{"compound": "Ni3Se4O10Cl2", "space_group": "C2/m", "method": "DFT-LDA", "remark": "not the ground state; doubtful: it includes the strain energy of another functional's geometry", "E_form [eV atom⁻¹]": -0.77}
{"compound": "SrIr2CuGa4 (11-20) surface", "space_group": "R-3m", "system": "thickness t = 4.2 Å", "method": "vdW-DF-cx", "remark": "doubtful: it includes the strain energy of another functional's geometry", "specific surface energy [J/m2]": 1.29}